{"compound": "AlGa7As8", "space_group": "F-43m, No. 216", "system": "Au(i), chemically ordered alloy", "method": "r2SCAN with HSE06 band edges", "remark": "a lower state may be missing", "maximum stable charge state [e]": 1, "lower end of the stable charge-state range [e]": -1}
{"compound": "cristobalite-like germanium(IV) selenide", "space_group": "I-42d, No. 122", "system": "N(i)", "method": "HSE06", "remark": "a lower state may be missing; a further charge may be stable; this method missed its lab check", "maximum stable charge state [e]": 1, "lower end of the stable charge-state range [e]": -1}
{"compound": "AlGa3P4", "space_group": "P-43m, No. 215", "system": "Sb(Ga), chemically ordered alloy", "method": "DD-RSH-CAM", "remark": "a further charge may be stable", "maximum stable charge state [e]": 2, "lower end of the stable charge-state range [e]": 0.00}
{"compound": "zinc-blende ZnTe", "system": "As(i)", "method": "r2SCAN+rVV10 with HSE06 band edges", "remark": "a lower state may be missing", "maximum stable charge state [e]": 1, "lower end of the stable charge-state range [e]": -1}
{"compound": "Al3GaP4", "space_group": "P-43m, No. 215", "system": "Li(Ga), chemically ordered alloy", "method": "r2SCAN with HSE06 band edges", "remark": "a further charge may be stable", "maximum stable charge state [e]": 4, "lower end of the stable charge-state range [e]": -2}
{"compound": "Zn2SnO4", "space_group": "P4122", "system": "Sc on Sn's site", "method": "DD-RSH-CAM", "remark": "this method missed its lab check", "maximum stable charge state [e]": 1, "lower end of the stable charge-state range [e]": -1}
{"compound": "rhombohedral Bi2Se3", "space_group": "R-3m", "system": "Ni on Bi's site", "method": "DD-RSH-CAM", "remark": "a further charge may be stable; this method missed its lab check", "maximum stable charge state [e]": 0.00, "lower end of the stable charge-state range [e]": -1}
{"compound": "ferroelectric SBT", "system": "Ir(Ta)", "method": "r2SCAN with HSE06 band edges", "remark": "a charge may not be stable; the carriers may be the host's own", "maximum stable charge state [e]": 4}
{"compound": "rhombohedral Bi2Te3", "space_group": "R-3m", "system": "Fe on Bi's site", "method": "r2SCAN+rVV10 with HSE06 band edges", "remark": "this method missed its lab check", "maximum stable charge state [e]": 0.00, "lower end of the stable charge-state range [e]": -1}
{"compound": "rock-salt lead(II) selenide", "space_group": "Fm-3m, No. 225", "system": "La(Pb)", "method": "r2SCAN+rVV10 with HSE06 band edges", "remark": "a further charge may be stable; this method missed its lab check", "maximum stable charge state [e]": 1, "lower end of the stable charge-state range [e]": 0.00}